Computed values

With PBEsol, we obtain for a neutral Fe-on-Pd antisite (10-fold site) in FePd5Sb (space group P4/mmm) (28-atom cell) a mean outward shift of the defect site's first shell of neighbours of -0.033 Å and a largest shift of a host atom of 0.111 Å. Calculations on a neutral Y-on-Zn antisite in tetragonal Y4AgZn (space group P4/mmm, no. 123) (calculated in a cell of 24 atoms) with r2SCAN yield a mean outward shift of the defect site's first shell of neighbours of 0.172 Å and a largest shift of a host atom of 0.397 Å. With r2SCAN, we obtain for a neutral Ag vacancy (site 1 of 6) in monoclinic Ag6Al5 (space group Cm, no. 8) (calculated in a cell of 33 atoms) a mean outward shift of the defect site's first shell of neighbours of -0.043 Å and a largest shift of a host atom of 0.107 Å. Calculations on a neutral Ca-on-Zr antisite in monoclinic CaY2ZrAs4 (space group P2/m, no. 10) (calculated in a cell of 32 atoms) with r2SCAN yield a mean outward shift of the defect site's first shell of neighbours of 0.137 Å and a largest shift of a host atom of 0.144 Å.